{"compound": "Y3Ru3Ga8", "space_group": "C2/m, no. 12", "system": "iron dopant on a ruthenium site (Fe_Ru) (4-fold site), site fraction 1/6", "method": "PBEsol", "DOS within ~0.4 eV of E_F [states/eV per atom]": 0.584, "electron spin polarization in an energy window around E_F [%]": -11.77, "total spin moment per cell [μB]": 2.318, "highest spin magnetic moment among all atomic sites [μB]": 2.233}
{"compound": "YFBr2", "system": "neutral Y vacancy in a sheet, 36-atom cell", "method": "AM05", "ionization potential [eV]": 6.4}
{"compound": "Ba2LaAcO4I2", "space_group": "Amm2, no. 38", "method": "r2SCAN", "average volume per atom [Å^3/atom]": 27}
{"compound": "GeSi3C", "space_group": "R3m, no. 160", "system": "cobalt dopant on a silicon site (Co_Si) (site 3 of 6), site fraction 1/18", "method": "r2SCAN", "substitutional energy [eV]": 0.5}